Compound	System	Theory	Remark	QCC C_Q for Zn-67 [MHz]
amorphous 2:1:3 indium-gallium-zinc oxide	Zn atom (bonded to 4 O; to 5 O without the defect; 2.40 Å from the defect) at an O vacancy (charge +2; the missing O was bonded to 1 In, 1 Ga and 2 Zn; nearest metals Zn at 2.2 Å, Ga at 2.3 Å, Zn at 2.4 Å, In at 2.6 Å and Zn at 3.4 Å)	LAK on r2SCAN geometries	such values missed their lab check; a learned potential made the glass	36.4
non-crystalline In-Zn oxide of metal composition In:Zn = 1:2	Zn atom (bonded to 4 O; 3.40 Å from the defect) at an O vacancy holding one H (charge -1; as H on metal; the missing O was bonded to 3 In and 1 Zn; nearest metals In at 2.2 Å, In at 2.2 Å, Zn at 2.3 Å, In at 2.3 Å and In at 3.1 Å)	HSE06 on r2SCAN geometries	such values missed their lab check; a learned potential made the glass; it may ionize in a larger cell; metals trap two of the electrons, and in HSE06 such forms are almost never as stable as charge +1; the sign means little, as η is near 1	-16.7